First-principles data

Calculations on a B_N center in ordered Sc1.5Al0.5N in P6_3/mmc (1/16 substitution) with HSE06 yield a substitution energy of 4.6 eV.